Within r2SCAN+rVV10, a vacuum-separated HfO2 (112) slab containing 7 cation planes and constructed from the tetragonal structure (space group P42/nmc) (3.6 x 3.6 x 5.2 Å reference cell for hkl, uncovered surfaces) (remark: not checked against measurements; the film left that phase as it relaxed, and what it became depends on the search) is found to have an effective CN in cation plane 1, counted from the surface of higher vacuum energy of 5.2, an effective CN in cation plane 2, counted from the surface of higher vacuum energy of 5.8, an effective CN in cation plane 3, counted from the surface of higher vacuum energy of 6.6, an effective CN in cation plane 4, counted from the surface of higher vacuum energy of 6.3, an effective CN in cation plane 5, counted from the surface of higher vacuum energy of 6.6 and an effective CN in cation plane 6, counted from the surface of higher vacuum energy of 5.8.